| Crystal | Space group | System | experiment | Method | Remark | Surface energy γ [J m⁻²] |
|---|---|---|---|---|---|---|
| rutile (TiO2) | - | (100) surface plane, thickness t = 11.5 Å | TiO2 (rutile, P42/mnm): mean surface energy = 2.2 J/m² (anhydrous surface) | r2SCAN | doubtful: it includes the strain energy of another functional's geometry | 1.0 |
| rhombohedral Ga1 O4 Sc1 Zn1(11-20) surface | R3m, #160 | thickness t = 6.5 Å | - | LDA | doubtful: it includes the strain energy of another functional's geometry | 1.4 |
| Na2Pt | P63/mmc | (10-10) surface, 8.5 Å film | - | PBE | doubtful: it includes the strain energy of another functional's geometry | 0.3 |
| orthorhombic Ag2 Co1 Cu1(100) surface | Ama2, #40 | thickness t = 8.6 Å | - | SevenNet-l3i5 (machine-learned potential) | - | 0.9 |